When YSb2 (space group C2/m, monoclinic) is calculated with r²SCAN+rVV10, the reflectance trough wavelength is 520 nm and the minimum reflectance of the dip is 41 %. When Ba2Sn3Bi4 (space group P-1) is calculated with r²SCAN+rVV10, the reflectance trough wavelength is 400 nm and the minimum reflectance of the dip is 48 %. We ran r²SCAN+rVV10 on Cs3In2Br7 (space group I4/mmm, tetragonal) and found that its reflectance trough wavelength is 710 nm and its minimum reflectance of the dip is 2 %. We ran DFT (r2SCAN) on Sc3Zn3N (space group Fd-3m, cubic) and found that its reflectance trough wavelength is 420 nm and its minimum reflectance of the dip is 36 %. When SrAl2 (space group P4/nmm, tetragonal) is calculated with DFT (r2SCAN), the reflectance trough wavelength is 400 nm and the minimum reflectance of the dip is 56 %. When HfTaIr6 (space group P4/mmm) is calculated with DFT (r2SCAN), the reflectance trough wavelength is 700 nm and the minimum reflectance of the dip is 47 %. We ran DFT (r2SCAN) on BaZn2Ga2 (space group I4/mmm, tetragonal) and found that its reflectance trough wavelength is 680 nm and its minimum reflectance of the dip is 42 %. When Ba2CaPt4In3 (space group P-4m2, tetragonal) is calculated with DFT (r2SCAN), the reflectance trough wavelength is 440 nm and the minimum reflectance of the dip is 36 %. We ran DFT (r2SCAN) on SrCo2Ga (space group R-3m, rhombohedral) and found that its reflectance trough wavelength is 510 nm and its minimum reflectance of the dip is 43 %. When CuS2F (space group C2221, orthorhombic) is calculated with r²SCAN+rVV10, the reflectance trough wavelength is 670 nm and the minimum reflectance of the dip is 48 %. When ZrTi3Ni12 (space group P4/mmm) is calculated with DFT (r2SCAN), the reflectance trough wavelength is 530 nm and the minimum reflectance of the dip is 63 %. When Sr2Pd2Pt (space group Immm, orthorhombic) is calculated with DFT (r2SCAN), the reflectance trough wavelength is 580 nm and the minimum reflectance of the dip is 42 %. When Y2Ga (space group I4/mcm, tetragonal) is calculated with DFT (r2SCAN), the reflectance trough wavelength is 410 nm and the minimum reflectance of the dip is 32 %. When ordered Zr0.5Ti0.5N (space group P4/mmm, tetragonal) is calculated with DFT (r2SCAN), the reflectance trough wavelength is 420 nm and the minimum reflectance of the dip is 10 %. We ran DFT (r2SCAN) on Ba2PdPt4Sn3 (space group P-4m2, tetragonal) and found that its reflectance trough wavelength is 670 nm and its minimum reflectance of the dip is 50 %. We ran DFT (r2SCAN) on ordered Sr0.5Ca0.5Ga (space group Cmcm, orthorhombic) and found that its reflectance trough wavelength is 410 nm and its minimum reflectance of the dip is 33 %. We ran DFT (r2SCAN) on Ti3Pd4 (space group R-3, rhombohedral) and found that its reflectance trough wavelength is 430 nm and its minimum reflectance of the dip is 45 %. When Y2AsO (space group R-3m, rhombohedral) is calculated with DFT (r2SCAN), the reflectance trough wavelength is 720 nm and the minimum reflectance of the dip is 27 %. When Zr2Pd2Ag2InAl (space group P-4m2) is calculated with DFT (r2SCAN), the reflectance trough wavelength is 440 nm and the minimum reflectance of the dip is 37 %. When LaZn2Si2 (space group I4/mmm, tetragonal) is calculated with DFT (r2SCAN), the reflectance trough wavelength is 490 nm and the minimum reflectance of the dip is 48 %. We ran DFT (r2SCAN) on SrIrAl6 (space group P4/mmm) and found that its reflectance trough wavelength is 580 nm and its minimum reflectance of the dip is 45 %. We ran DFT (r2SCAN) on Ag2CuSnS4 (space group I-4, tetragonal) and found that its reflectance trough wavelength is 460 nm and its minimum reflectance of the dip is 18 %. We ran DFT (r2SCAN) on La2PdAl3 (space group P63/mmc) and found that its reflectance trough wavelength is 740 nm and its minimum reflectance of the dip is 58 %. We ran DFT (r2SCAN) on Sc5Co4Ni (space group P4/mmm) and found that its reflectance trough wavelength is 590 nm and its minimum reflectance of the dip is 41 %.